Simulation summary

compound & symmetry & method & result \\
\hline
Ti$_2$GaC MAX phase & #194 & r2SCAN & volumetric mass density 5.41 g/cm³; cohesive energy E$_c$ 5.81 eV/atom; density of states at the Fermi level 0.313 per eV per atom \\
Bi15Sc16NbO48 & P1 & HSE06 & computed E$_{gap}$ 1.64 eV \\